Computed values

Q: What does r2SCAN give for O on Se's site next to Ta on W's site in 2H-WSe2 (P63/mmc) (2H polytype, at the measured lattice, charge -1) (remark: such values missed their lab check, which had only other elements)?
A: The average change in selenium 3d binding energy from its perfect-crystal value for 2 atoms 4.2 Å from the defect center (initial-state approximation) is -0.35 eV and the average change in tungsten 4f binding energy from its perfect-crystal value for 2 atoms 4.2 Å from the defect center (initial-state approximation) is -0.44 eV.